crystal, space group, system, functional, remark, result
Mn on the Sc site at the Σ11 (113)[1-10] symmetric tilt GB in L1_2 Al3Sc, -, solute coverage 1.81 atoms/nm², DFT (PBEsol), -, magnetic moment at the Mn solute site 2.83 μB
α-quartz SiO2, -, "nearest-neighbor S_O–Va_O pair, charge +1, spin 1/2, about C1 symmetry, nucleus: Si with 2 O at 1.61 to 1.63 Å and 1 S at 2.10 Å, with the most spin", PBEsol on HSE06 geometries, this charge is never the stable one; the isotropic part lacks core polarization, ²⁹Si Fermi contact term -984 MHz; b(²⁹Si) (A∥ = a + 2b) -54.1 MHz
baddeleyite-type HfO2, -, "nearest-neighbor Sn_Hf–H_i pair, spin magnetic moments of 1 and 0 μB in charge states 0 and -1, respectively, metastable in charge state 0", HSE06 + one-dimensional multiphonon theory, "one charge is never the lowest (negative U); it has rearranged away from the named sites; one vibration describes it poorly; such values missed their lab check badly, and real capture can be far faster", "direct multiphonon electron capture cross-section at 300 K, charge state 0 7e-18 cm²; direct multiphonon electron capture cross-section at 150 K, charge state 0 2e-18 cm²; direct multiphonon electron capture cross-section at 450 K, charge state 0 2.3e-17 cm²; electron capture coefficient C_n at 300 K by direct multiphonon capture, initial charge state 0 6.6e-11 cm³/s; E_σ for electron capture near 300 K, initial charge state q = 0 0.07 eV"
amorphous In-Ga oxide (In:Ga = 1:2), -, "O atom (bonded to 1 In and 2 Ga; 3.17 Å from the defect) at an O vacancy (charge +2; the missing O was bonded to 1 In and 2 Ga; nearest metals Ga at 2.1 Å, In at 2.1 Å, Ga at 2.2 Å, Ga at 2.6 Å and Ga at 3.4 Å)", DFT (r2SCAN), such values missed their lab check; a learned potential made the glass, ¹⁷O QCC (C_Q) 4.45 MHz; electric-field-gradient (EFG) asymmetry η 0.51
amorphous gallium-zinc oxide (1:5 Ga:Zn), -, "O atom (neighbours Zn at 1.89 Å (which has 4 O), Ga at 1.90 Å (5 O), Zn at 1.94 Å (4 O); 3.5 Å from the defect) at an O vacancy (charge 0; the missing O was bonded to 1 Ga and 3 Zn; nearest metals Zn at 1.6 Å, Ga at 1.6 Å, Zn at 2.4 Å, Zn at 2.4 Å and Ga at 3.2 Å)", DFT (r2SCAN), such values missed their lab check; a learned potential made the glass, ¹⁷O QCC (C_Q) 3.71 MHz; electric-field-gradient (EFG) asymmetry η 0.37
wurtzite InN, P63mc, interstitial Pt, DFT (r2SCAN), the spin is unsure; a lower state may be missing, "unpaired electron count at charge +2 0.0; unpaired electron count at charge +1 1; local magnetic moment on the Pt atom in charge state +1, within its PAW sphere 0.31 μB"
near-interface In vacancy at HfO2 on In-terminated InAs(001), -, "6.7 Å into the InAs from interface 2, the lower cation-terminated (001) face of InAs against HfO2, at a site bonded to 4 As", DFT (r2SCAN), one site in one model; one charge is only metastable; the same calculation in HSE06 missed its lab check, defect transition level (-2/-3) above E_V of InAs 0.41 eV
atomic Si adsorbed on Si-terminated tetragonal MoSi2(112) precovered with 14.5 O per nm², -, supercell area of 1.24 nm², rev-vdW-DF2, "the surface itself rearranges; the layer rearranges into a higher form than its reference, and a lower one may exist; the layer has a lower arrangement that the search missed; may include a further rebuilding of the surface", "shortest Si-Mo distance (adsorbate Si, surface Mo) 2.41 Å"
single V atom on freestanding 1T-SnS2 monolayer with one S vacancy in the top S layer, -, in its most strongly bound position, r2SCAN+rVV10, a lower state that displaces an atom of the sheet isn't counted, atom height above the monolayer mid-plane -1.18 Å; m_Hirshfeld(V) 0.61 μB; net spin moment 1 μB; shortest V-Sn distance 2.66 Å
"P21/c ZrO2 with 12.5% of the cations replaced by Ho, charge-balanced by O vacancies at 3.12% site concentration", -, "0 GPa, Zr28Ho4O62 quasirandom supercell, single configuration", r2SCAN+rVV10, not checked against measurements, mean optical dielectric constant 4.73
Al(C2H5)3 adsorbed on Al-terminated γ-TiAl(110) precovered with 17.5 Al per nm², -, supercell area of 1.37 nm², r2SCAN+rVV10//rev-vdW-DF2, the same calculation in rev-vdW-DF2 missed its lab check on clean surfaces; an adsorbed state may be short-lived; it may split as it lands; the slab's lower magnetic state isn't used, ΔE_ads relative to the clean surface (positive = weaker adsorption) 0.14 eV
adsorbate-free Ta (110) facet, -, "Cl atom (bonded to 4 Ta of the surface) of reacted MoCl5 (split into Mo (on Ta) and 5 × Cl (on Ta)), coverage 0.81 × 10¹⁴ cm⁻²", RPBE ΔSCF on r2SCAN+rVV10 geometries, not checked against measurements; other products may be lower, Cl 2p3/2 binding energy shift relative to Cl bonded to H in gas-phase HCl (work function of the adsorbate-free surface added) -2.88 eV
gaseous Cr(CO)5(N2)⁺, -, "doublet, cation of: pentacarbonyl(dinitrogen)chromium", ωB97X-D3(BJ), -, vibrational zero-point energy 1.335 eV
reaction Rh(cod)(Cp)* → Rh(cod)* + (Cp)* on Rh(211) precovered with 7.9 NH per nm², -, "1.78 nm² cell, cod: 1,5-cyclooctadiene", r2SCAN+rVV10//rev-vdW-DF2, the same calculation in rev-vdW-DF2 missed its lab check on clean surfaces' barriers; the slab's lower magnetic state isn't used; it binds differently on the clean surface, "transition-state energy relative to that on the clean surface, both referenced to the gas phase 4.12 eV"
zinc-blende SiGe, F-43m, "C on Si's site next to interstitial H, an ordered alloy, net spin 1 μB at charge 0 and 0 μB at charge -1, in a metastable form at charge -1", DFT (r2SCAN), the same atoms are lower as another defect; such values missed their lab check, "ΔE_rel at q = 0, initial geometry q = -1 0.18 eV; Huang–Rhys factor in charge state 0, starting from the geometry of charge state -1 12; effective vibrational energy ħΩ of the charge 0 state along the 0/-1 configuration coordinate 15 meV; ΔE_rel at q = -1, initial geometry q = 0 0.12 eV; Huang–Rhys factor in charge state -1, starting from the geometry of charge state 0 8.7; effective vibrational energy ħΩ of the charge -1 state along the 0/-1 configuration coordinate 14 meV"
HfSiO4, I41/amd, "nearest-neighbor La_Hf–H_i pair, most favourable atomic arrangement for each defect charge", hybrid DFT (HSE06), not checked against measurements, "(2+/+) charge transition level above the VBM 0.17 eV; pressure dependence of the (+2/+1) level above E_V, d(E_T − E_V)/dP -8 meV/GPa; ∂(E_CBM − ε(+2/+1))/∂P 33 meV/GPa"
bixbyite In2O3, Ia-3, "Se on O's site, net spin 1 μB at charge +3 and 0 μB at charge +2, in a metastable form at charge +2", DD-r2SCAN + one-dimensional multiphonon theory with HSE06 coupling, "it has rearranged away from the named sites; one charge is never the lowest (negative U); from an extrapolated curve; other routes probably dominate; such values missed their lab check badly, and real capture can be far faster", "direct multiphonon electron capture cross-section at 300 K, charge state +3 1.5e-15 cm²"
[MoO(C2H4NO2)(OH)2(H2O)] dissolved in water, -, "octahedral, doublet, ligand bound by 1 amine N and 1 carboxyl O; ligand, in any protonation state: glycinate", ωB97M-V/SMD//B3LYP-D4 with 12 explicit outer waters, -, total outer-water charge (IAO) -0.01 e
"rearranged form of bare C54-TiSi2(001), after adsorbing 15.3 N per nm²", -, "reaction 1/2 N2(g) → N(surface), 1.57 nm² cell", RPBE//r2SCAN+rVV10, "not checked against measurements; a rebuilt layer, which a real surface needn't reach", "coverage-averaged reaction energy, 0 → this coverage -1.01 eV; ΔE_r averaged over the coverage interval starting at 11.5 nm⁻² and ending at this coverage -1.02 eV"
"Si(100)-(2×1), with one H on each dimer atom", -, "reaction Si-H* + V(NMe2)4 → Si-V(NMe2)3* + HNMe2 (ligand exchange on a hydrogen-ended surface), 1.18 nm² cell", HSE06-D3(BJ)//r2SCAN+rVV10 with a ωB97M-V cluster correction, not checked against measurements, "pre-reaction adsorption energy, negative when bound -0.77 eV; energy change on going from the separated reactants to the separated products -0.30 eV; ΔE_rxn from the separated reactants to the adsorbed products, prior to desorption -0.21 eV; E_des of the gaseous product -0.09 eV"
the gas-phase dissociation PMe2(SiMe3)⁺ → PMe(SiMe3) + CH3⁺, -, -, ωB97M-V//ωB97X-D3(BJ), not checked against measurements, dissociation energy (T = 0 K) 5.54 eV
polar orthorhombic (Pca21) HfO2 with Gd on 12.5% of the cation sites and compensating vacancies on 3.12% of the O sites, -, "(001) film at +2% biaxial strain, one quasi-random Hf28Gd4O62 cell, uniform polarization reversal with oxygen crossing the cation planes, through Pbcm", HSE06 on r2SCAN+rVV10 geometries, not checked against measurements, polarization reversal barrier 209.3 meV per formula unit
gaseous Cu(acac)(NMe3), -, name: (acetylacetonato)(trimethylamine)copper, binary-encounter-Bethe (BEB) theory on G0W0 levels//ωB97X-D3(BJ), not checked against measurements, total electron impact ionisation cross-section at 8 eV 0.145 Å²; total electron impact ionisation cross-section at 10 eV 0.932 Å²; total electron impact ionisation cross-section at 12 eV 2.05 Å²; total electron impact ionisation cross-section at 15 eV 4.70 Å²; total electron impact ionisation cross-section at 20 eV 11.2 Å²; total electron impact ionisation cross-section at 30 eV 21.0 Å²
Al, Fm-3m, Na impurity, DFT (r2SCAN), this method missed its lab check on differences between solutes, "Q_vac (equilibrium, from the most stable site) 1.32 eV"